[r2SCAN] amorphous InGaZnO4 of low density (5.53 g/cm³), 96 O atoms, defect-free, quenched sample 1 (remark: not checked against measurements; a learned potential made the glass): mean O 1s core-level binding-energy shift in the initial-state approximation for the 4 sites coordinated by 1 In and 3 Zn, referenced to the mean of all O sites = 0.21 eV